Computed values

crystal	space group	case	functional	d<sub>NN</sub>(C–O) at q = +4 [Å]	off-center displacement of C (charge state +4) [Å]	d<sub>NN</sub>(C–O) at q = +3 [Å]	off-center displacement of C (charge state +3) [Å]	d<sub>NN</sub>(C–O) at q = +2 [Å]	off-center displacement of C (charge state +2) [Å]
HfZrO4	P21	C on Hf's site, an ordered alloy	HSE06	1.26	1.31	1.26	1.29	1.26	1.30